Computed values

Mg3SSe2 (Immm, no. 71), at 10 GPa | PET-MAD-S 1.6 (machine-learned potential) | mean κ_lat (T = 300 K) 16.40 W/m·K | mean phonon thermal conductivity κph at 300 K, excluding phonon-isotope scattering 17.08 W/m·K
Ba2ZrSnO6 (Fm-3m, no. 225), at 2 GPa | PET-MAD-S 1.6+D3(BJ) (machine-learned potential) | mean κ_lat (T = 300 K) 10.72 W/m·K | mean phonon thermal conductivity κph at 300 K, excluding phonon-isotope scattering 10.88 W/m·K
Na2LiP (P6_3/mmc, no. 194) | PET-MAD-S 1.6+D3(BJ) (machine-learned potential) (remark: doubtful) | mean κ_lat (T = 300 K) 3.586 W/m·K | 300 K lattice thermal conductivity (LTC) transverse to the c axis 3.553 W/m·K | c-axis lattice thermal conductivity at 300 K 3.653 W/m·K | mean phonon thermal conductivity κph at 300 K, excluding phonon-isotope scattering 3.612 W/m·K
CuPt-ordered Ga0.5Al0.5As, at 1 GPa | PET-OMAD-S (machine-learned potential) | mean κ_lat (T = 300 K) 31.95 W/m·K | 300 K lattice thermal conductivity (LTC) transverse to the c axis 32.88 W/m·K | c-axis lattice thermal conductivity at 300 K 30.08 W/m·K | mean phonon thermal conductivity κph at 300 K, excluding phonon-isotope scattering 32.31 W/m·K; vs observed: Ga0.5Al0.5As (alloy, F-43m) at ambient pressure: thermal conductivity 11 W/(m K) (alloy)